DFT results

I-doped ZnTe (F-43m, 6.25% of Te sites substituted, 1.1×10²¹ cm⁻³), neutral dopants in a periodic supercell, lattice constants fixed at the undoped r2SCAN+rVV10 values, without SOC; r2SCAN (remark: not checked against measurements); CBM-referenced L-valley energy of the dopant-free host: 0.355 eV; dopant-induced change in the L-valley offset from the conduction band edge: 0.025 eV